(101)-oriented alpha-cristobalite SiO2 with 4.9 Q3 Si-OH surface sites per nm², band of the Si-O stretch of O bonded to Hf and Si (mixed with the antisymmetric Hf-O stretch of O bonded to Hf and Si; the lower in wavenumber of 2 such; one mode per cell) at the reacting site after the step Hf-O-H* + SiCl4 → Hf-O-SiCl3* + HCl (earlier: HfCl4 binds at O-H and loses Cl as HCl, then H2O replaces the grafted group's Cl with OH, releasing HCl (three times)), lateral cell size 1.6 nm²; rev-vdW-DF2 (remark: not checked against measurements; the product may have lower forms); out-of-plane IR intensity per cell 250 km/mol
otherwise hydrogen-terminated Si(110) surface, band of the bend of SiH bonded to three Si (the higher in wavenumber of 2 such; one mode per cell) at the reacting site after the step Si2H5* → SiH* + SiH4(g) (at two bonded surface atoms (Si-Si2H5 and Si-H)), lateral cell size 1.3 nm²; r2SCAN+rVV10 (remark: not checked against measurements; this method's intensities are noisy on Si and Ge, and weak ones by twofold or more; the product may have lower forms); out-of-plane IR intensity per cell 0.2 km/mol